formula	symmetry	method	remark	result
rhombohedral Pd2Zn3	R-3m, No. 166	r2SCAN+SOC	-	volume 14 Å³/atom
Ta3CuZn2	P4/mmm	PBEsol	without LO-TO splitting	highest zone-center phonon frequency 234 cm-1
Ca3Mg2Cu2As4	P-3m1	PBEsol	doubtful: the gap is so narrow that the bands may be inverted	mean electron effective mass 0.39 m_e
rhombohedral CaMgTe2	R-3m, No. 166	LDA	-	hole mass (harmonic mean over directions) 0.307 m_e; shear modulus (Hill average) 29.49 GPa; Young's modulus (Hill average) 73.57 GPa; elastic constant C11 86.13 GPa; elastic constant C12 27.80 GPa